DFT results

r²SCAN+rVV10 gives polar Pca2₁ ZrO2 containing Ba on 3.12% of cation sites together with compensating O-site vacancies on 1.56% of O sites (film constrained in plane to the (111) net of the polar phase, biaxially strained by -3%, own lowest-energy orientation, alloy modeled by one Zr31BaO63 SQS) a mean Bader charge on Ba atoms of 1.52 e, a mean Bader charge on Zr atoms of 2.68 e and a mean Bader charge on O atoms of -1.34 e.